Computed values

- Zn(C2H5)(acac)/Ni(111) adsorption system, acac: acetylacetonate: rev-vdW-DF2 (remark: some starts fell apart, so it may be short-lived) shortest Zn-Ni distance (adsorbate Zn, surface Ni) 2.46 Å, shortest C-Ni distance (adsorbate C, surface Ni) 2.00 Å, shortest O-Ni distance (adsorbate O, surface Ni) 1.99 Å, Zn–C bond distance in the adsorbate 1.98 Å, largest C-C bond length inside the adsorbate 1.52 Å, longest intra-adsorbate C-O bond length 1.37 Å